Calculated properties

crystal, symmetry, system, experimental value, functional, remark, calculated band gap [eV]
SnMgNd₂O₆, No. 14, -, -, HSE06, 4f levels left out, 5.95
GaIn₁₅Sc₁₆S₄₈, No. 1, -, -, HSE06+D3, -, 2.60
Mo₈Cu₁₅LiO₃₂, No. 5, -, -, r2SCANh, -, 2.27
Pb₁₅CaO₁₆, No. 8, -, -, HSE06+D3, -, 3.00
GaSc, No. 221, -, -, HSE06, -, 0.00
Sb₄Te₃Se₃, No. 8, -, Sb2Se1.5Te1.5 (alloy): optical gap 0.09 eV (optical properties), HSE06, -, 0.21
In₈AuCu₇S₁₆, No. 82, no spin, -, r2SCANh, -, 1.00
CdHg₃S₄, No. 121, -, -, G0W0 with spin-orbit coupling, -, 0.57
orthorhombic Sb₂Se₃, -, start: r²SCAN, band gap 1.2 eV (orthorhombic), GW (G₀W₀@r2SCAN), -, 1.47
α-PbF2, Pnma, start: r²SCAN, "PbF2 (CaF2 type, Fm-3m): band gap 5.0 eV (approximate)", GW (G₀W₀@r2SCAN), -, 6.83
ZnCd₃S₄, No. 215, -, -, evGW0, -, 2.76
Au8Sc7TiS16, R-3m, -, -, r2SCANh, -, 1.75
ScBi₃S₆, No. 148, -, -, HSE06, -, 2.33
MgLu₂S₄, No. 227, -, -, HSE06, -, 2.86
Pb₂SbI, No. 166, -, -, r2SCANh, -, 0.40
BeRbPO₄, No. 33, -, -, HSE06, -, 6.98